DFT results

With DFT-r2SCAN, we obtain for the (111) surface of InSb [F-43m] (18.9 Å slab, with a stepped cut in a cell of 9.27 × 9.27 Å at 60°) (remark: may depend on the slab's thickness; on a k-mesh that may miss the band edges) a calculated electronic gap of the slab including its surface bands of 0.00 eV.
Calculations on the recoil ejection of Br from the surface of bare amorphous HfO₂ plus 7.5 HBr/nm² (kick along the outward normal to the Br atom, which has no covalent bonds to the surface and lies 2.23 Å below the highest atom, 1.19 nm² cell at 0 K) with DFT-r2SCAN (remark: a learned potential made the glass; on a coarse k-mesh that may miss the band edges) yield a calculated bandgap (E_g) of the slab model before recoil momentum is imparted of 3.97 eV.